At the DFT (r2SCAN) level, substitutional P on Si site 1 (1 Ti and 4 Si neighbors) in layer 2 of the a-Ti0.50Si0.50/Si interface (sample 11) shows a volume added by the dopant of -0.282 Å³, an energy left once the dopant is taken out of 0.00 eV and a volume change left once the dopant is taken out, in size of 0.0029 Å³.
At the DFT (r2SCAN) level, substitutional Se on Si site 2 (2 Ti and 3 Si neighbors) in layer 1 of the a-Ti0.50Si0.50/Si interface (sample 13) shows a volume added by the dopant of 11.2 Å³, an energy left once the dopant is taken out of -0.00037 eV and a volume change left once the dopant is taken out, in size of 0.32 Å³.
According to HSE06 with spin–orbit coupling, sample 1 of Si0.5Ge0.5 contacted by amorphous Ti0.50(Si,Ge)0.50 with the Si atom at site 1 of plane 3 (adjacent to 2 Ge and 2 Si) replaced by P has a segregation energy from the bulk of -0.611 eV and a shift of the electron barrier of -0.629 eV.
At the PET-MAD (a learned potential) level, a Σ27(552) grain boundary in Mo with S at interstitial site 1 shows a segregation energy per defect of -2.22 eV, a boundary energy of 1.00 J/m² and an excess volume of 0.499 Å.
At the hybrid DFT (HSE06) level, O hopping along O-Si⁴⁺-O at a Si(001)/SiO2 interface, model A (around 1: Si-O-Si 118° and 132°) shows an energy change in the hop of -0.379 eV and a migration barrier of 0.216 eV.
At the PET-MAD (a learned potential) level, interfacial K migration in Si(111)/SiO2 at ε = -2.4% (model A, O–Si⁴⁺–O path around site 1, θ(Si–O–Si) = 117° and 117°) shows a formation energy relative to the atom in crystalline Si of -7.53 eV and an energy change in the hop of 4.94 eV.
At the PET-MAD (a learned potential) level, an atom of sodium moving across linkage 15 (Si²⁺-O-Si⁴⁺, bond angle of 142 degrees) in model A of the interface between Si(001) and SiO2 shows a formation energy relative to the atom in crystalline Si of -3.17 eV and a migration barrier of 1.22 eV.
According to LDA (SIESTA, on a learned potential's structure, single-ζ), a Σ5(210) grain boundary in Cu with its tight atom taken out, in a 2-fold cell has a specific resistance of 0.1785 fΩ m².
According to a tunnelling model on HSE06 (our DFT code, unrelaxed), Sb for Si in plane 3 (site 4, with 4 Si as neighbours) at a contact of amorphous Ti0.50Si0.50 on Si, sample 14 has a log10 of the contact resistivity in Ω cm² of -9.44.
According to HSE06 (VASP, on relaxed structures), the elementary Si diffusion step via B-Si(3+)-O in Si(001)/SiO2 interface structure A with substitutional B at the Si(0) position (entry 25, 2.34 Å Si-Si bond, 140° Si-O-Si angle) has an energy change in the hop of -0.742 eV and a migration barrier of 0.97 eV.
According to PET-MAD (a learned potential), the S-doped Ru (10-11) GB (interstitial site 2) has a segregation energy per defect of -0.511 eV, a boundary energy of -0.223 J/m² and an excess volume of 1.11 Å.
At the PET-MAD (a learned potential, unrelaxed) level, the selenium dopant occupying germanium site 3 in atomic plane 1, surrounded by 3 Ti, 2 Ge and 1 Si atoms, in sample 2 of the interface between Si0.5Ge0.5 and amorphous Ti0.50(Si,Ge)0.50 shows a segregation energy from the bulk of -1.29 eV.